trigonal Si8Ge5Sn3 (P3m1), neutral silicon-on-germanium antisite defect (site 5 of 5), supercell of 64 atoms by r2SCAN -> mean radial displacement of the defect's first coordination shell (positive outward) -0.037 angstrom, maximum displacement of a host atom from its unrelaxed position 0.044 angstrom
Cu2HgSnS3Te (Cm), P substituting for S (site 2 of 2), 1 in 12 by PBEsol -> substitutional energy 0.81 eV
tetragonal YRh4Ge2 (P42/mnm), substitutional platinum on the rhodium site, on 1 of 16 sublattice sites by r2SCAN -> cell parameter a 7.679 angstrom, length of lattice vector c 3.842 angstrom, mean distance between the dopant and its 9 nearest neighbours 2.699 angstrom, ΔV_atom/V_atom 0.369 %
cubic Cs2TaBr6 (110) surface (Fm-3m), slab thickness = 11.3 Å by SOGGA -> electron work function 3.72 eV
chalcopyrite silver indium ditelluride, substitutional tungsten on the indium site, on 1 of 8 sublattice sites by MS0 -> total magnetization of the cell 1.071 μB, maximum local spin moment 0.710 μB
trigonal La3CoAl3Sn2 (P31m) by r2SCAN (remark: doubtful: the average over energy may be far from the value at the Fermi level itself, and can even change the other way) -> mean density of states in a window of roughly ±0.4 eV centred on E_F 0.494 states/eV per atom
tetragonal Mg4GaHg11Te16 (I-42m) by AM05 -> theoretical E_LUMO − E_HOMO 0.000 eV
RuRh4Al5 (P4/mmm) by PBEsol -> ΔH_f -1.02 eV per atom
gamma-trisilicon tetranitride (Fd-3m), substitutional platinum on the silicon site (6-fold site), dopant: Pt, 4.17% by DSH -> theoretical widest band gap in the vicinity of the Fermi level 5.241 eV, theoretical E_LUMO − E_HOMO 5.241 eV; vs experimental value: undoped Si3N4 (γ, spinel, Fd-3m): band gap 5.05 eV
tetragonal Zr5Fe4Rh (101) surface (P4/mmm), slab thickness = 6.2 Å by HSE06 -> net magnetic moment μ 0.56 μB/atom
rhombohedral FeCo4Ga3 (R-3m), neutral missing gallium atom (8-fold site), 32-atom supercell, referenced to the pure elements by r2SCAN (remark: doubtful) -> formation energy 2.64 eV
Pt2Au, (0001)-cut slab, approx. thickness: 14 Å, orientation: {111} (parent cubic basis), substitution: Pd for outermost Pt by r²SCAN+SOC -> theoretical E_gap 0.00 eV
OsSbS (P21/c) by PBEsol (remark: doubtful: two programs disagree under PBEsol) -> ΔH_f -0.33 eV per atom
SrYAuSe3, (010)-cut slab, slab thickness of about 8 Å, indexed in the ordered cell, Se atoms nearest the surface replaced with S by HSE06 -> CBM depth below vacuum 3.20 eV
perovskite strontium ferrate(IV) by HSE06 -> mean atomic volume 11.3 Å^3/atom
tetragonal LaBi3 (I4/mmm) by LDA -> mean density of states in a window of roughly ±0.2 eV centred on E_F 0.722 states/eV per atom, avg. Fermi velocity v_F 6.594 10⁵ m/s
tetragonal Zr3Ag5 (110) surface (P4/mmm), slab thickness = 4.7 Å by HISS -> mean density of states in a window of roughly ±0.2 eV centred on E_F 0.578 states/eV per atom
rhombohedral Rh4P4Se3S (R3) by r2SCAN -> mean atomic volume 16.1 Å^3/atom
triclinic BiGaSe3 (P-1), neutral missing gallium atom, supercell of 30 atoms by HSE12s (remark: doubtful) -> total magnetization of the cell 1 μB
orthorhombic In2PAs (Pmm2), neutral missing indium atom (site 2 of 5), 32-atom supercell, referenced to the pure elements by r2SCAN (remark: doubtful) -> formation energy 4.52 eV
hexagonal ScPt3Al2 (P63/mmc), neutral platinum-on-scandium antisite defect, supercell of 48 atoms by AM05 -> mean density of states in a window of roughly ±0.4 eV centred on E_F 0.321 states/eV per atom
hexagonal Hf6NiSe2 (10-10) surface (P-62m), slab thickness = 12.7 Å by r2SCAN -> electron work function 3.83 eV
cubic AgCuAl6 (Fm-3m), substitutional manganese on the copper site, on 1 of 4 sublattice sites by HSE06 -> mean density of states in a window of roughly ±0.4 eV centred on E_F 0.340 states/eV per atom, total magnetization of the cell 3.83 μB, maximum local spin moment 4.123 μB
monoclinic Sc3Te2Se2 (110) surface (C2/m), slab thickness = 11.1 Å by PBEsol -> specific surface energy 0.68 J/m2